Calculated properties

Ag2SO4 (Ccce); r²SCAN+D4; density ρ: 4.58 g cm⁻³; E<sub>compound</sub> − E<sub>competing</sub> phases: 104 meV per atom; vs experiment: Ag2SO4 (orthorhombic, Fddd): density = 5.45 g/cm³ (302.4 K)
RbSbO2 (C2/c); r²SCAN; density ρ: 4.71 g cm⁻³; E<sub>compound</sub> − E<sub>competing</sub> phases: -37 meV per atom; E<sub>coh</sub>: 3.88 eV per atom
K<sub>3</sub>Pd<sub>7</sub>B<sub>2</sub> (R-3m); r²SCAN; density ρ: 6.93 g cm⁻³; E<sub>compound</sub> − E<sub>competing</sub> phases: -24 meV per atom; E<sub>coh</sub>: 3.86 eV per atom; DOS at the Fermi level: 0.23 per eV per atom
matlockite-type BaIF (P4/nmm); rev-vdW-DF2; density ρ: 5.50 g cm⁻³; vs experiment: BaIF (P4/nmm): density = 5.45 g/cm³ (Eu-doped)
Rb2AlB3O7 (P21/c); r²SCAN; density ρ: 3.24 g cm⁻³; E<sub>compound</sub> − E<sub>competing</sub> phases: 28 meV per atom; E<sub>coh</sub>: 6.01 eV per atom
CoBe<sub>12</sub> (I4/mmm); PBE; density ρ: 2.65 g cm⁻³; E<sub>compound</sub> − E<sub>competing</sub> phases: 49 meV per atom; E<sub>coh</sub>: 3.87 eV per atom; DOS at the Fermi level: 0.16 per eV per atom; vs experiment: density = 2.493 g/cm³ (X-ray density)
BaB5C (P4mm); r²SCAN; density ρ: 4.66 g cm⁻³; E<sub>compound</sub> − E<sub>competing</sub> phases: 150 meV per atom; E<sub>coh</sub>: 6.10 eV per atom; DOS at the Fermi level: 0.11 per eV per atom
LiMg<sub>2</sub>AlTe<sub>4</sub> (I-4); r²SCAN+rVV10; density ρ: 3.92 g cm⁻³; E<sub>compound</sub> − E<sub>competing</sub> phases: 9 meV per atom; E<sub>coh</sub>: 3.30 eV per atom
Ba<sub>2</sub>PdH<sub>5</sub> (I4mm); r²SCAN; density ρ: 4.88 g cm⁻³; E<sub>coh</sub>: 3.01 eV per atom; DOS at the Fermi level: 0.249 per eV per atom
Ba<sub>2</sub>CaSi (P4/nmm); r²SCAN; density ρ: 3.45 g cm⁻³
Lu<sub>2</sub>GeTe (R-3m); r²SCAN+rVV10; density ρ: 8.95 g cm⁻³; E<sub>compound</sub> − E<sub>competing</sub> phases: -41 meV per atom; E<sub>coh</sub>: 5.21 eV per atom; DOS at the Fermi level: 0.11 per eV per atom
Li2SrZrF8 (I-4); r²SCAN; density ρ: 3.92 g cm⁻³; E<sub>compound</sub> − E<sub>competing</sub> phases: 4 meV per atom; E<sub>coh</sub>: 5.31 eV per atom
BiSI (P3m1); r²SCAN+D4; density ρ: 6.14 g cm⁻³; E<sub>compound</sub> − E<sub>competing</sub> phases: 41 meV per atom; vs experiment: BiSI (Pnma): density = 6.87 g/cm³ (298 K, X-ray)
MoGeSi (P4/nmm); r²SCAN; density ρ: 7.66 g cm⁻³; E<sub>compound</sub> − E<sub>competing</sub> phases: 41 meV per atom; E<sub>coh</sub>: 5.00 eV per atom; DOS at the Fermi level: 0.08 per eV per atom
YOs<sub>2</sub> (Fd-3m); r²SCAN; density ρ: 14.51 g cm⁻³; E<sub>compound</sub> − E<sub>competing</sub> phases: 44 meV per atom; E<sub>coh</sub>: 7.07 eV per atom; DOS at the Fermi level: 1.05 per eV per atom
Pt<sub>2</sub>Cu<sub>2</sub>Zn (I4/mmm); r²SCAN; density ρ: 14.57 g cm⁻³; E<sub>compound</sub> − E<sub>competing</sub> phases: 26 meV per atom; DOS at the Fermi level: 0.284 per eV per atom
Pd3Bi2Se2 (C2/m); r²SCAN+rVV10; density ρ: 9.76 g cm⁻³; E<sub>compound</sub> − E<sub>competing</sub> phases: 5 meV per atom; E<sub>coh</sub>: 3.79 eV per atom; DOS at the Fermi level: 0.28 per eV per atom
Ca(N3)2 (C2/m); r²SCAN; density ρ: 2.13 g cm⁻³; E<sub>coh</sub>: 4.54 eV per atom; vs experiment: Ca(N3)2 (Fddd): density = 2.2 g/cm³
half-Heusler MgCuSb; r²SCAN; density ρ: 5.87 g cm⁻³; E<sub>compound</sub> − E<sub>competing</sub> phases: -64 meV per atom; DOS at the Fermi level: 0.11 per eV per atom
CaPd2Zn (I4/mmm); r²SCAN; density ρ: 7.70 g cm⁻³; E<sub>coh</sub>: 3.49 eV per atom; DOS at the Fermi level: 0.238 per eV per atom
Hg<sub>6</sub>(B<sub>3</sub>O<sub>6</sub>)(AsO<sub>4</sub>) (R3); PBEsol; density ρ: 7.13 g cm⁻³
LaNiGe<sub>2</sub>Si (I4mm); r²SCAN; density ρ: 6.79 g cm⁻³; E<sub>compound</sub> − E<sub>competing</sub> phases: 42 meV per atom; E<sub>coh</sub>: 4.84 eV per atom; DOS at the Fermi level: 0.22 per eV per atom
Ca<sub>2</sub>Hg (Pnma); r²SCAN; density ρ: 4.98 g cm⁻³; E<sub>compound</sub> − E<sub>competing</sub> phases: -13 meV per atom; E<sub>coh</sub>: 1.99 eV per atom; DOS at the Fermi level: 0.81 per eV per atom
Sr<sub>6</sub>CaH<sub>12</sub>Br<sub>2</sub> (P-6); r²SCAN; density ρ: 3.59 g cm⁻³; E<sub>compound</sub> − E<sub>competing</sub> phases: 5 meV per atom; E<sub>coh</sub>: 3.01 eV per atom